First-principles data

Q: What does r2SCAN+rVV10 give for Am1 Cs1 Te3 Zn1 (Cmcm)?
A: The band centre from the Fermi level (filled shells, Am 5f) is -0.72 eV, the electrons per atom (filled shells, Te 5s) is 1.7, the band centre from the Fermi level (filled shells, Te 5s) is -10.69 eV, the electrons per atom (filled shells, Te 5p) is 4.7 and the band centre from the Fermi level (filled shells, Te 5p) is -2.00 eV.

Task: estimate the r2SCAN result for Ag2 Ba1 Ga1 (P6_3/mmc) (remark: metallic, and in good metals electrons carry most of the heat).
Answer: bulk over shear modulus 2.50, longitudinal sound speed 3.21 km/s, transverse sound speed 1.64 km/s, mean sound speed 1.84 km/s, Debye temperature 183 K and minimum lattice thermal conductivity 0.41 W/(m K)

Task: estimate the r2SCAN+rVV10 result for Au1 Sb1 Sr1 Te3 (P2_1/m).
Answer: mean Bader basin volume (Sr) 20.3 Å³, mean Bader basin volume (Au) 23.6 Å³, mean Bader basin volume (Sb) 24.3 Å³ and mean Bader basin volume (Te) 39.5 Å³

Q: What does HSE06 give for Sr2NF (I41/amd)?
A: The computed least direct gap is 2.10 eV and the computed band gap with spin-orbit coupling is 2.00 eV.

Task: estimate the r2SCAN result for tricobalt boride (I-4).
Answer: field gradient Vzz (B) 0.28 ×10²¹ V/m², field gradient's asymmetry (B) 0.34, quadrupole coupling size (B) 0.272 MHz and highest NQR line (B) 0.138 MHz

Q: What does r2SCAN give for the 189Os Mössbauer effect in O5 Os1 Pb2 (Immm)?
A: The isomer shift against a source of ¹⁸⁹Ir (Os) is -0.42 mm/s.

Q: What does r2SCAN give for Ti3RhC2 (P63/mmc)?
A: The states at the Fermi level is 0.31 per eV per atom.

Q: What does r2SCAN shifted to the HSE06 gap give for Cu1 Mg1 O7 V2 (P2/c)?
A: The refractive index at 589 nm (nearly perpendicular to the bc plane) is 1.96, the refractive index at 589 nm (along b) is 2.15 and the refractive index at 589 nm (at 3° from c) is 2.20.

Task: estimate the r2SCAN result for Cu1 In1 S3 Ti1 (P2_1/m).
Answer: shear modulus 22.3 GPa, Young's modulus 56.1 GPa, Poisson ratio 0.26, density 4.42 g/cm³, hydrostatic bulk modulus 35.3 GPa and universal anisotropy index 2.0

Q: What does r2SCAN give for Pt5In2S6 (P21/c)?
A: The electron effective mass is 0.75 electron masses.

Task: estimate the r2SCAN result for Au1 Cu4 Pd3 (P4/mmm) (remark: metallic, and in good metals electrons carry most of the heat).
Answer: bulk over shear modulus 3.98, longitudinal sound speed 4.39 km/s, transverse sound speed 1.90 km/s, mean sound speed 2.15 km/s, Debye temperature 269 K and minimum lattice thermal conductivity 0.80 W/(m K)

Q: What does r2SCAN give for Al1 Ga3 Ir4 La2 (P-4m2)?
A: The interband ε2 (0.5 eV) is 52, the interband ε2 (0.75 eV) is 39, the interband ε2 (1 eV) is 21, the interband ε2 (1.25 eV) is 22, the interband ε2 (1.5 eV) is 27 and the interband ε2 (2 eV) is 23.

Task: estimate the HSE06 result for Eu2B5O9(OH)·H2O (P1).
Answer: computed least direct gap 3.09 eV

Task: estimate the r2SCAN+rVV10 result for Ba2 Bi5 Rh3 (Ibam).
Answer: volume 27 Å³ per atom

Q: What does HSE06 give for In1 Ni1 O3 (R3c)?
A: The computed gap of one spin is 4.12 eV.

Task: estimate the r2SCAN+U result for Mg1 O10 P2 V2 (P1).
Answer: formation energy -2.6 eV per atom

Task: estimate the r2SCAN result for Zn2InGa9 (P6/mmm).
Answer: volume 19 Å³ per atom

Q: What does r2SCAN give for BaMg2Ni9 (R-3m)?
A: The electrons per atom (filled shells, Ba 5p) is 5.9, the band centre from the Fermi level (filled shells, Ba 5p) is -12.68 eV, the electrons per atom (filled shells, Ni 3d) is 8.9 and the band centre from the Fermi level (filled shells, Ni 3d) is -1.78 eV.

Q: What does r2SCAN give for Au4 Cu2 La3 (C2/m)?
A: The nearest neighbours (Cu–Au) is 2.56 Å and the nearest neighbours (La–Au) is 3.20 Å.

Q: What does r2SCAN give for Pt2CoGa (P4/mmm)?
A: The formation energy is -0.4 eV per atom.

Task: estimate the r2SCAN result for B4 La1 W1 (Pbam).
Answer: electrons per atom (filled shells, La 5d) 2.1, band centre from the valence band top (filled shells, La 5d) -3.51 eV, electrons per atom (filled shells, La 4f) 0.2, band centre from the valence band top (filled shells, La 4f) -2.08 eV, electrons per atom (filled shells, W 5d) 4.7 and band centre from the valence band top (filled shells, W 5d) -2.89 eV

Task: estimate the r2SCAN result for MgZr2Rh (P4mm).
Answer: shear modulus 54.8 GPa, Young's modulus 138 GPa, Poisson ratio 0.26, density 6.54 g/cm³, hydrostatic bulk modulus 95.5 GPa and universal anisotropy index 0.35

Task: estimate the r2SCAN result for Ir4 Rh1 W5 (P4/mmm).
Answer: field gradient Vzz (Rh) -1.87 ×10²¹ V/m² and field gradient's asymmetry (Rh) 0.00

Q: What does r2SCAN give for Cu1 Ge1 Sr1 (P-6m2)?
A: The electrons per atom (filled shells, Cu 3d) is 9.7, the band centre from the Fermi level (filled shells, Cu 3d) is -2.95 eV, the electrons per atom (filled shells, Ge 4s) is 1.7, the band centre from the Fermi level (filled shells, Ge 4s) is -8.11 eV, the electrons per atom (filled shells, Ge 4p) is 3.8 and the band centre from the Fermi level (filled shells, Ge 4p) is -1.80 eV.

Task: estimate the r2SCAN result for Al3 La1 Mg1 (I-4m2).
Answer: quadrupole coupling size (Mg) 5.75 MHz and highest NQR line (Mg) 1.73 MHz

Task: estimate the r2SCAN result for MgFePd2 (P4/mmm).
Answer: formation energy -0.4 eV per atom

Task: estimate the r2SCAN result for As8 Ga9 N1 (P31m).
Answer: shear modulus 50.0 GPa, Young's modulus 124 GPa, Poisson ratio 0.24, density 5.40 g/cm³, hydrostatic bulk modulus 78.2 GPa and universal anisotropy index 0.47

Q: What does r2SCAN+rVV10 give for Br8 Cd1 In3 K3 (R-3m)?
A: The electron density of states mass is 0.98 m_e, the effective density of conduction states at 300 K is 2.4e+19 per cm³, the distance to the next conduction band is 0.32 eV, the hole mass is 1.7 m_e, the hole density of states mass is 2.4 m_e and the effective density of valence states at 300 K is 9.1e+19 per cm³.

Task: estimate the HSE06 result for As1 Cu3 S1 Se3 (Cm).
Answer: computed band gap 0.0 eV

Q: What does r2SCAN give for Ga1 O3 Sb1 (Pcca)?
A: The electrons per atom (filled shells, Sb 5p) is 1.5, the band centre from the valence band top (filled shells, Sb 5p) is -4.30 eV, the electrons per atom (filled shells, O 2p) is 5.0 and the band centre from the valence band top (filled shells, O 2p) is -3.64 eV.

Q: What does r2SCAN give for Sr3PdCu (P21/m)?
A: The bulk modulus is 24 GPa.

Q: What does r2SCAN give for the 99Ru Mössbauer effect in Bi1 Ca1 O6 Ru1 (P-31c)?
A: The isomer shift against Ru metal (Ru) is 0.13 mm/s, the quadrupole coupling (Ru) is 0.06 mm/s, the field gradient Vzz (Ru) is 0.79 ×10²¹ V/m² and the field gradient's asymmetry (Ru) is 0.27.